Computed values

GGA-PBEsol gives threefold N in HfO2, 6 nm on 1.5 nm of SiO2 an EOT of 2.86 nm.